Q: What does r²SCAN give for Zr₄PSe₅ (C2/m)?
A: The mean Bader charge (Zr) is 1.86 e, the mean Bader charge (P) is -1.97 e and the mean Bader charge (Se) is -1.09 e.

Task: estimate the r²SCAN result for Zn₅MgCa₂ (Cmcm).
Answer: mean Bader charge (Ca) 1.34 e, mean Bader charge (Mg) 0.71 e and mean Bader charge (Zn) -0.68 e

Task: estimate the r²SCAN result for W₅NbTa₄ (P4/mmm).
Answer: mean Bader charge (Ta) 0.70 e, mean Bader charge (Nb) 0.69 e and mean Bader charge (W) -0.69 e

Task: estimate the r²SCAN+rVV10 result for Bi₂Pb₂Te₄S (P3̄m1).
Answer: mean Bader charge (Pb) 0.90 e, mean Bader charge (Bi) 0.79 e, mean Bader charge (Te) -0.58 e and mean Bader charge (S) -1.04 e